Computed values

Nd2TiVO6 [C2/m], (31-1) surface by r2SCAN -> surface energy 1.32 J/m²
InAl2TiO6 [P-1] by r2SCAN+U -> density 4.51 g/cm³, energy above competing phases 30 meV/atom
(001)-oriented Rb3AsTeS3 surface [Pnma] by r2SCAN -> surface energy 0.21 J/m²
Mn3InF9 [Cm] by r2SCAN+U -> volume 17.0 Å³ per atom
LaSbAs2 [Cm] by r2SCAN+rVV10 -> net magnetic moment 0.00 μB per atom
CoIr [P-6m2] by the RPA on formation and cohesion (on r2SCAN's orbitals) -> cohesive energy by the RPA 5.81 eV per atom
(211)-oriented Ti2MnCo surface [Fm-3m] by r2SCAN -> work function 3.69 eV
RbAl(SeO4)2 [P-3] by HSE06 -> computed least direct gap 5.99 eV